Simulation summary

Within HSE, a (0 0 1) slab of CaLaSe$_2$ [I4$_1$/amd, tetragonal] (film 8.9 angstroms in thickness) (remark: doubtful: it includes the strain energy of another functional's geometry) is found to have a specific surface energy of 0.44 J/m².
The (001) surface of HgS [P42/mnm] (12.5 Å film) was studied in r2SCAN+D3(BJ), where its specific surface energy equals 0.40 J/m².
Within GGA-PBEsol, a (1 1 0) slab of Nb$_3$MoRu$_2$ [P4/mmm, tetragonal] (film 6.7 angstroms in thickness) is found to have a specific surface energy of 2.63 J/m².
A (1 0 0) slab of Ti$_5$Si [Cmmm, orthorhombic] (film 7.8 angstroms in thickness) was studied in HISS (remark: doubtful: it includes the strain energy of another functional's geometry), where its specific surface energy equals 1.91 J/m².
A (1 0 0) slab of Ba$_2$MgBi$_2$ [Cmc2$_1$, orthorhombic] (film 7.5 angstroms in thickness) was studied in HSEsol (remark: doubtful: it includes the strain energy of another functional's geometry), where its specific surface energy equals 0.70 J/m².
A (0 1 0) slab of YNbN$_2$ [Pnma, orthorhombic] (film 8.1 angstroms in thickness) was studied in LDA (remark: doubtful: it includes the strain energy of another functional's geometry), where its specific surface energy equals 2.43 J/m².
Within SCAN+rVV10, a (0 1 0) slab of Mg$_2$Ir$_3$Zn$_3$ [Amm2, orthorhombic] (film 5.9 angstroms in thickness) (remark: doubtful: it includes the strain energy of another functional's geometry) is found to have a specific surface energy of 1.88 J/m².
A (1 0 0) slab of RhPd$_3$ [I4/mmm, tetragonal] (film 7.7 angstroms in thickness) was studied in HSE12s (remark: doubtful: it includes the strain energy of another functional's geometry), where its specific surface energy equals 1.62 J/m².
Within SCAN+rVV10, the (110) surface of KVCl6 [F-43m] (17.0 Å film) (remark: doubtful: it includes the strain energy of another functional's geometry) is found to have a specific surface energy of 0.10 J/m².
A (11$\bar{2}$0) slab of BaZnGe [P6$_3$/mmc, hexagonal] (film 8.8 angstroms in thickness) was studied in PET-OMAD-S (machine-learned potential), where its specific surface energy equals 0.74 J/m².
Within GGA-PBEsol, a (11$\bar{2}$0) slab of Sc$_2$SnN [P6$_3$/mmc, hexagonal] (film 8.2 angstroms in thickness) is found to have a specific surface energy of 1.64 J/m².
The (110) surface of La5As4Bi [I4/mmm] (6.2 Å film) was studied in HSE12s (remark: doubtful: it includes the strain energy of another functional's geometry), where its specific surface energy equals 0.54 J/m².